Computed values

Task: estimate the r²SCAN+rVV10 result for a (1 0 0)-oriented tetragonal IrCoLaGe₂ surface [I-4m2, no. 119] (4.1 Å film).
Answer: E_vac − E_F 4.03 eV